First-principles data

Ir1 O12 Sc6 (space group R-3) by r2SCAN => ρ_calc 5.06 g/cm3, energy above the lowest-energy combination of other phases 4 meV per atom, atomisation energy per atom 6.63 eV atom⁻¹
Hg1 Mg1 P4 Si2 (space group I-4) by r²SCAN+rVV10 => ρ_calc 4.04 g/cm3, energy above the lowest-energy combination of other phases 1 meV per atom, atomisation energy per atom 3.62 eV atom⁻¹